Computed values

Within r2SCAN+SOC, Al3AsTe3 (Cm) (remark: The undoped crystal's own electrons and holes change the coefficient by 10 μV/K or more up to 10¹⁹ per cm³ at 900 K, and the second set's often at heavier doping and lower temperature too. Those values hang on the gap, and on giving electrons and holes the same relaxation time. r2SCAN usually makes a gap too narrow. HSE06 gives these bands a gap of 1.13 eV) is found to have a undoped conductivity over relaxation time (600 K) of 0.0034 ×10¹⁸ per Ω m s and a undoped conductivity over relaxation time (900 K) of 0.089 ×10¹⁸ per Ω m s.

Within HSE06, mobile holes (h⁺) in tetragonal PrOBr (praseodymium oxybromide) (P4/nmm) is found to have a Seebeck coefficient at 600 K (doping 1e+18 per cm³) of 792 μV/K, a Seebeck coefficient at 600 K (doping 1e+19 per cm³) of 594 μV/K, a Seebeck coefficient at 600 K (doping 1e+20 per cm³) of 396 μV/K and a Seebeck coefficient at 600 K (doping 1e+21 per cm³) of 200 μV/K.

double perovskite Ba₂ErRuO₆ was studied in HSE06, where its electronic permittivity equals 5.03, its refractive index equals 2.24, its birefringence equals 0.000, its reflectance below the gap equals 0.147 and its electronic polarisability equals 19.6 Å³ per formula unit.

Within r2SCAN, monoclinic Sc₂Se₂S (C2/m) (300 K) is found to have a median free path (heat carriers) of 33 nm, a median speed (heat carriers) of 2.6 km/s and a median lifetime (heat carriers) of 12 ps.

RbSr4(BO3)3 (Ama2) was studied in r2SCAN, where its rms displacement along one axis at 0 K (Rb) equals 0.048 Å, its rms displacement along one axis at 0 K (Sr) equals 0.039 Å, its rms displacement along one axis at 0 K (B) equals 0.053 Å and its rms displacement along one axis at 0 K (O) equals 0.061 Å.

YVF5 (C2/c) was studied in r2SCAN+U (remark: without LO-TO splitting), where its highest zone-center phonon frequency equals 550 cm⁻¹.

trigonal AgNiFeF₆ (P3̄1c) was studied in r2SCAN+U and HSE06, where its highest polar longitudinal frequency equals 546 cm-1.

Within r2SCAN+SOC, mobile holes (h⁺) in orthorhombic K₂SiP₂ (Ibam) is found to have a Seebeck coefficient at 600 K (doping 1e+18 per cm³) of 670 μV/K, a Seebeck coefficient at 600 K (doping 1e+19 per cm³) of 473 μV/K, a Seebeck coefficient at 600 K (doping 1e+20 per cm³) of 278 μV/K and a Seebeck coefficient at 600 K (doping 1e+21 per cm³) of 99 μV/K.

Within r2SCAN+U+rVV10, monoclinic MnF₄ (manganese tetrafluoride) (P2₁/c) (300 K) is found to have a lattice thermal conductivity within one 100 nm grain (a) of 0.86 W/(m K), a lattice thermal conductivity within one 100 nm grain (b) of 1.8 W/(m K) and a lattice thermal conductivity within one 100 nm grain (c) of 2.7 W/(m K).

SnS (P-1) was studied in r2SCAN+rVV10 and r2SCAN, where its electron Frohlich coupling equals 0.701, its electron polaron binding equals 20 meV, its electron polaron mass equals 0.26 m_e, its hole Frohlich coupling equals 0.657, its hole polaron binding equals 19 meV and its hole polaron mass equals 0.28 m_e.

B20 iron germanide (P2₁3) (300 K) was studied in r2SCAN, where its lattice thermal conductivity equals 5.4 W/(m K), its isotopically pure lattice thermal conductivity equals 5.5 W/(m K), its lattice thermal conductivity in 100 nm grains equals 3.9 W/(m K), its lattice thermal diffusivity equals 1.8 mm²/s, its isochoric heat capacity equals 2.94 MJ/(m³ K) and its heat capacity weighted anharmonic linewidth percent of frequency equals 1.2.

Within r2SCAN, orthorhombic calcium hafnate (Pnma) is found to have a highest polar longitudinal frequency of 718 cm-1.